Calculations on copper germanium sulfide (Cm) (Cm-type ordering) with DFT (PBEsol) yield an energy of formation of -0.29 eV/atom. As measured, Cu2GeS3 (Cc) has a formation enthalpy of -226 kJ/mol (298 K, EMF).
Calculations on strontium iron molybdenum selenide (Sr2FeMoSe6) (Fm-3m) with PET-OMat-S (machine-learned potential) yield an energy of formation of -0.70 eV/atom.
Calculations on SnWS2Se2 (P-3m1) with vdW-DF3-opt1 yield an energy of formation of -0.37 eV/atom.
Calculations on titanium vanadium nitride (TiVN2) (R-3m) with MACE-MPA-0 (machine-learned potential) yield an energy of formation of -1.41 eV/atom.
Calculations on tin carbide (Sn7C) (Pm) with DFT (PBEsol) yield an energy of formation of 0.39 eV/atom.
With r2SCAN meta-GGA, we obtain for cesium indium fluoride (Cs3InF6) (Fm-3m) an energy of formation of -2.97 eV/atom.
Calculations on platinum germanide (Pt5Ge) (Cmmm) with DFT (PBEsol) yield an energy of formation of -0.15 eV/atom.
Calculations on Ca6Si2NF (Fm-3m) with HSE06 hybrid DFT (remark: doubtful: it includes the strain energy of another functional's geometry) yield an energy of formation of -1.12 eV/atom.
With r2SCAN meta-GGA, we obtain for the Co-Cu-Al compound CoCu3Al6 (P3m1) an energy of formation of -0.32 eV/atom.
With HSE06 hybrid DFT, we obtain for barium calcium tungstate (C2/m) an energy of formation of -2.89 eV/atom.
Calculations on rubidium lithium tin fluoride (RbLiSnF6) (P312) with HSE06 hybrid DFT yield an energy of formation of -2.86 eV/atom.
Calculations on the Cr-Rh compound CrRh2 (Cm) with r2SCAN meta-GGA yield an energy of formation of 0.04 eV/atom.
With mBEEF, we obtain for Au5Ni4 (C2/m) (remark: doubtful: it includes the strain energy of another functional's geometry) an energy of formation of 0.07 eV/atom.
With OFR2, we obtain for NbSi3C2Ge2 (P-4m2) an energy of formation of 0.13 eV/atom.
With AM05, we obtain for lutetium aluminum silicide (Lu2AlSi2) (Immm) (remark: doubtful: it includes the strain energy of another functional's geometry) an energy of formation of -0.77 eV/atom.
Calculations on HgTe (P42/mnm) with rMS-RPBEl (remark: doubtful: it includes the strain energy of another functional's geometry) yield an energy of formation of -0.19 eV/atom. In experiments on HgTe (F-43m), the formation enthalpy is -33.9 kJ/mol (298 K).
Calculations on Ru2CoAl (P4/mmm) with r2SCAN meta-GGA yield an energy of formation of -0.26 eV/atom.
With DFT (PBEsol), we obtain for Pd6PtGe4 (P3m1) an energy of formation of -0.42 eV/atom.
Calculations on the Ti-In-Ga compound Ti5In4Ga (P4/mmm) with HSE06 hybrid DFT (remark: doubtful: it includes the strain energy of another functional's geometry) yield an energy of formation of -0.29 eV/atom.
With DFT (PBEsol), we obtain for platinum germanide (PtGe4) (P3_121) an energy of formation of -0.18 eV/atom.
Calculations on AlPSnS (P3m1) with RPA@r2SCAN yield an energy of formation of -0.56 eV/atom.
With DFT-LDA, we obtain for hafnium iron germanide (Hf5Fe4Ge) (P4/mmm) an energy of formation of -0.39 eV/atom.
With r2SCAN meta-GGA, we obtain for CdMg3S3Se (Amm2) an energy of formation of -1.40 eV/atom.
With PBEsol+D3, we obtain for BaZnO2 (P3121) (remark: doubtful: it includes the strain energy of another functional's geometry) an energy of formation of -2.09 eV/atom.